Simulation summary

Compound & Space group & Functional & Result \\
\hline
V$_2$Se$_3$S & Pm & r2SCAN+rVV10 & V 3d PDOS per atom integrated over occupied states 3.8; E$_F$-referenced center of mass of the occupied V 3d partial DOS -2.41 eV; Se 4p PDOS per atom integrated over occupied states 4.4; E$_F$-referenced center of mass of the occupied Se 4p partial DOS -3.00 eV; S 3p PDOS per atom integrated over occupied states 4.5; E$_F$-referenced center of mass of the occupied S 3p partial DOS -3.67 eV \\
Cs$_3$CeAc$_3$Te$_8$ & R$\bar{3}$m & r2SCAN+rVV10 & Cs 5p PDOS per atom integrated over occupied states 6.0; centroid of the occupied Cs 5p PDOS (E$_{VBM}$ = 0) -8.00 eV; Ce 5d PDOS per atom integrated over occupied states 2.1; Ce 4f PDOS per atom integrated over occupied states 1.1; centroid of the occupied Ce 4f PDOS (E$_{VBM}$ = 0) -0.35 eV; Ac 6d PDOS per atom integrated over occupied states 1.8 \\
Pb2HfO6 & P42/mnm & r2SCAN & Pb 6s PDOS per atom integrated over occupied states 0.9; centroid of the occupied Pb 6s PDOS (E$_{VBM}$ = 0) -6.95 eV; Pb 6p PDOS per atom integrated over occupied states 0.8; centroid of the occupied Pb 6p PDOS (E$_{VBM}$ = 0) -3.42 eV; Hf 5d PDOS per atom integrated over occupied states 1.6; centroid of the occupied Hf 5d PDOS (E$_{VBM}$ = 0) -2.92 eV \\
Ta$_2$PtGa$_3$ & P6$_3$/mmc & r2SCAN & Ga 4p PDOS per atom integrated over occupied states 2.4; E$_F$-referenced center of mass of the occupied Ga 4p partial DOS -4.74 eV \\
Tb6Co2Ga & Immm & r2SCAN & Tb 5d PDOS per atom integrated over occupied states 2.1; E$_F$-referenced center of mass of the occupied Tb 5d partial DOS -1.51 eV; Co 3d PDOS per atom integrated over occupied states 7.9; E$_F$-referenced center of mass of the occupied Co 3d partial DOS -1.68 eV; Ga 4s PDOS per atom integrated over occupied states 1.2; E$_F$-referenced center of mass of the occupied Ga 4s partial DOS -6.18 eV \\
MgAgAu$_4$Al$_2$ & R$\bar{3}$m & r2SCAN & Ag 4d PDOS per atom integrated over occupied states 9.8; E$_F$-referenced center of mass of the occupied Ag 4d partial DOS -5.05 eV; Au 5d PDOS per atom integrated over occupied states 9.7; E$_F$-referenced center of mass of the occupied Au 5d partial DOS -5.38 eV; Al 3p PDOS per atom integrated over occupied states 2.7; E$_F$-referenced center of mass of the occupied Al 3p partial DOS -4.16 eV \\
Ni$_2$SiP & Pmmn & r2SCAN & Ni 3d PDOS per atom integrated over occupied states 8.8; E$_F$-referenced center of mass of the occupied Ni 3d partial DOS -2.88 eV; Si 3p PDOS per atom integrated over occupied states 2.8; E$_F$-referenced center of mass of the occupied Si 3p partial DOS -4.20 eV; P 3p PDOS per atom integrated over occupied states 3.7; E$_F$-referenced center of mass of the occupied P 3p partial DOS -4.81 eV \\
Ba$_2$Sr$_5$ & C2/m & r2SCAN & Ba 5p PDOS per atom integrated over occupied states 6.0; E$_F$-referenced center of mass of the occupied Ba 5p partial DOS -14.62 eV \\
Ho2OsB6 & Pbam & r2SCAN & Ho 5d PDOS per atom integrated over occupied states 2.1; E$_F$-referenced center of mass of the occupied Ho 5d partial DOS -4.29 eV; Os 5d PDOS per atom integrated over occupied states 6.7; E$_F$-referenced center of mass of the occupied Os 5d partial DOS -3.69 eV; B 2p PDOS per atom integrated over occupied states 2.5; E$_F$-referenced center of mass of the occupied B 2p partial DOS -4.65 eV \\
Ti$_4$GeAsN$_2$ & P$\bar{6}$m2 & r2SCAN & Ti 3d PDOS per atom integrated over occupied states 2.8; E$_F$-referenced center of mass of the occupied Ti 3d partial DOS -2.84 eV; Ge 4s PDOS per atom integrated over occupied states 1.5; E$_F$-referenced center of mass of the occupied Ge 4s partial DOS -8.96 eV; Ge 4p PDOS per atom integrated over occupied states 2.9; E$_F$-referenced center of mass of the occupied Ge 4p partial DOS -3.35 eV \\
ScSe & P6$_3$/mmc & r2SCAN & Sc 3d PDOS per atom integrated over occupied states 2.0; E$_F$-referenced center of mass of the occupied Sc 3d partial DOS -3.20 eV; Se 4p PDOS per atom integrated over occupied states 4.7; E$_F$-referenced center of mass of the occupied Se 4p partial DOS -5.23 eV \\
Li$_5$Co$_2$MnO$_8$ & P1 & r2SCAN+U & Co 3d PDOS per atom integrated over occupied states 7.1; centroid of the occupied Co 3d PDOS (E$_{VBM}$ = 0) -2.78 eV; Mn 3d PDOS per atom integrated over occupied states 4.8; centroid of the occupied Mn 3d PDOS (E$_{VBM}$ = 0) -3.96 eV; O 2p PDOS per atom integrated over occupied states 5.1; centroid of the occupied O 2p PDOS (E$_{VBM}$ = 0) -2.89 eV \\
Sr$_4$Ca$_3$Sn$_3$N$_2$ & Cmmm & r2SCAN & Sn 5s PDOS per atom integrated over occupied states 1.7; E$_F$-referenced center of mass of the occupied Sn 5s partial DOS -6.90 eV; Sn 5p PDOS per atom integrated over occupied states 3.8; E$_F$-referenced center of mass of the occupied Sn 5p partial DOS -1.51 eV; N 2p PDOS per atom integrated over occupied states 4.9; E$_F$-referenced center of mass of the occupied N 2p partial DOS -1.75 eV \\
Fe5Pt6Al & Cmmm & r2SCAN & Fe 3d PDOS per atom integrated over occupied states 6.5; E$_F$-referenced center of mass of the occupied Fe 3d partial DOS -3.36 eV; Pt 5d PDOS per atom integrated over occupied states 9.0; E$_F$-referenced center of mass of the occupied Pt 5d partial DOS -3.94 eV; Al 3p PDOS per atom integrated over occupied states 2.4; E$_F$-referenced center of mass of the occupied Al 3p partial DOS -4.69 eV \\
Ba$_8$PtAu$_2$ & C2/m & r2SCAN & Ba 5p PDOS per atom integrated over occupied states 6.0; E$_F$-referenced center of mass of the occupied Ba 5p partial DOS -14.58 eV; Pt 5d PDOS per atom integrated over occupied states 9.5; E$_F$-referenced center of mass of the occupied Pt 5d partial DOS -3.17 eV; Au 5d PDOS per atom integrated over occupied states 9.9; E$_F$-referenced center of mass of the occupied Au 5d partial DOS -4.72 eV \\
InSn$_4$Bi & C2/m & r2SCAN & Sn 5p PDOS per atom integrated over occupied states 2.4; E$_F$-referenced center of mass of the occupied Sn 5p partial DOS -3.07 eV; Bi 6s PDOS per atom integrated over occupied states 1.8; E$_F$-referenced center of mass of the occupied Bi 6s partial DOS -10.87 eV; Bi 6p PDOS per atom integrated over occupied states 3.0; E$_F$-referenced center of mass of the occupied Bi 6p partial DOS -2.75 eV \\
RhPt$_2$Ga$_8$ & C2/m & r2SCAN & Ga 4p PDOS per atom integrated over occupied states 2.0; E$_F$-referenced center of mass of the occupied Ga 4p partial DOS -4.21 eV \\
NbAgAu$_2$ & P4/mmm & r2SCAN & Nb 4d PDOS per atom integrated over occupied states 4.3; E$_F$-referenced center of mass of the occupied Nb 4d partial DOS -2.39 eV; Ag 4d PDOS per atom integrated over occupied states 9.9; E$_F$-referenced center of mass of the occupied Ag 4d partial DOS -4.55 eV; Au 5d PDOS per atom integrated over occupied states 9.6; E$_F$-referenced center of mass of the occupied Au 5d partial DOS -4.99 eV \\
V$_{14}$Cr & P4$_2$/mnm & r2SCAN & V 3d PDOS per atom integrated over occupied states 4.0; E$_F$-referenced center of mass of the occupied V 3d partial DOS -1.47 eV; Cr 3d PDOS per atom integrated over occupied states 5.2; E$_F$-referenced center of mass of the occupied Cr 3d partial DOS -1.76 eV \\
BiPd$_2$O$_4$ & P$\bar{1}$ & r2SCAN & Bi 6s PDOS per atom integrated over occupied states 1.8; E$_F$-referenced center of mass of the occupied Bi 6s partial DOS -10.00 eV; Bi 6p PDOS per atom integrated over occupied states 1.4; E$_F$-referenced center of mass of the occupied Bi 6p partial DOS -4.95 eV; Pd 4d PDOS per atom integrated over occupied states 8.4; E$_F$-referenced center of mass of the occupied Pd 4d partial DOS -3.56 eV \\
Ba$_2$HgSb$_2$ & Cmc2$_1$ & r2SCAN+rVV10 & Sb 5p PDOS per atom integrated over occupied states 4.7; centroid of the occupied Sb 5p PDOS (E$_{VBM}$ = 0) -1.49 eV \\
RbRhPuS$_3$ & P2$_1$/m & r2SCAN+rVV10 & Rb 4p PDOS per atom integrated over occupied states 6.0; E$_F$-referenced center of mass of the occupied Rb 4p partial DOS -11.32 eV; Rh 4d PDOS per atom integrated over occupied states 8.1; E$_F$-referenced center of mass of the occupied Rh 4d partial DOS -2.86 eV; Pu 6d PDOS per atom integrated over occupied states 2.3; Pu 5f PDOS per atom integrated over occupied states 5.2 \\
Zr$_2$Pd$_2$Ga$_3$ & C2/m & r2SCAN & Ga 4p PDOS per atom integrated over occupied states 2.3; E$_F$-referenced center of mass of the occupied Ga 4p partial DOS -3.50 eV \\
NbCoPt6 & C2/m & r2SCAN & Nb 4d PDOS per atom integrated over occupied states 4.0; E$_F$-referenced center of mass of the occupied Nb 4d partial DOS -3.55 eV; Co 3d PDOS per atom integrated over occupied states 7.5; E$_F$-referenced center of mass of the occupied Co 3d partial DOS -2.65 eV; Pt 5d PDOS per atom integrated over occupied states 8.9; E$_F$-referenced center of mass of the occupied Pt 5d partial DOS -3.54 eV \\
ScNi$_6$In$_6$ & Immm & r2SCAN & Sc 3d PDOS per atom integrated over occupied states 1.9; E$_F$-referenced center of mass of the occupied Sc 3d partial DOS -1.99 eV; Ni 3d PDOS per atom integrated over occupied states 8.9; E$_F$-referenced center of mass of the occupied Ni 3d partial DOS -1.75 eV; In 5s PDOS per atom integrated over occupied states 1.2; E$_F$-referenced center of mass of the occupied In 5s partial DOS -6.03 eV \\
Sb$_2$OTe$_2$ & C2/m & r2SCAN+rVV10 & Te 5s PDOS per atom integrated over occupied states 1.9; centroid of the occupied Te 5s PDOS (E$_{VBM}$ = 0) -10.89 eV; Te 5p PDOS per atom integrated over occupied states 4.3; centroid of the occupied Te 5p PDOS (E$_{VBM}$ = 0) -2.30 eV \\
SrCl$_2$·2H$_2$O & C2/c & r2SCAN+rVV10 & O 2p PDOS per atom integrated over occupied states 5.0; centroid of the occupied O 2p PDOS (E$_{VBM}$ = 0) -4.06 eV; H 1s PDOS per atom integrated over occupied states 0.4; centroid of the occupied H 1s PDOS (E$_{VBM}$ = 0) -6.73 eV; Cl 3p PDOS per atom integrated over occupied states 5.7; centroid of the occupied Cl 3p PDOS (E$_{VBM}$ = 0) -0.92 eV \\
Ti$_5$W & P$\bar{6}$2m & r2SCAN & Ti 3d PDOS per atom integrated over occupied states 2.9; E$_F$-referenced center of mass of the occupied Ti 3d partial DOS -1.57 eV; W 5d PDOS per atom integrated over occupied states 5.2; E$_F$-referenced center of mass of the occupied W 5d partial DOS -2.11 eV \\
Y$_2$Ni$_3$AlSi$_4$ & P$\bar{4}$m2 & r2SCAN & Y 4d PDOS per atom integrated over occupied states 2.3; E$_F$-referenced center of mass of the occupied Y 4d partial DOS -3.05 eV; Ni 3d PDOS per atom integrated over occupied states 8.9; E$_F$-referenced center of mass of the occupied Ni 3d partial DOS -2.52 eV; Al 3p PDOS per atom integrated over occupied states 2.3; E$_F$-referenced center of mass of the occupied Al 3p partial DOS -4.73 eV \\
Tl$_2$CaO$_2$ & R$\bar{3}$m & r2SCAN+rVV10 & Tl 6s PDOS per atom integrated over occupied states 1.6; centroid of the occupied Tl 6s PDOS (E$_{VBM}$ = 0) -3.80 eV; Tl 6p PDOS per atom integrated over occupied states 1.0; centroid of the occupied Tl 6p PDOS (E$_{VBM}$ = 0) -2.70 eV; O 2p PDOS per atom integrated over occupied states 5.1; centroid of the occupied O 2p PDOS (E$_{VBM}$ = 0) -1.76 eV \\
Mg$_2$Ir & Cmcm & r2SCAN & Ir 5d PDOS per atom integrated over occupied states 8.7; E$_F$-referenced center of mass of the occupied Ir 5d partial DOS -2.09 eV \\
Cs2MgZn2S4 & C2/m & r2SCAN+rVV10 & Cs 5p PDOS per atom integrated over occupied states 6.0; centroid of the occupied Cs 5p PDOS (E$_{VBM}$ = 0) -8.04 eV; Zn 3d PDOS per atom integrated over occupied states 10; centroid of the occupied Zn 3d PDOS (E$_{VBM}$ = 0) -6.02 eV; S 3p PDOS per atom integrated over occupied states 5.3; centroid of the occupied S 3p PDOS (E$_{VBM}$ = 0) -1.75 eV \\